Calculated properties

LiC in P6_3/mmc | PBEsol+D3(BJ) (remark: doubtful: it includes the strain energy of another functional's geometry) | relative total energy (Immm phase taken as zero) 2058 meV atom⁻¹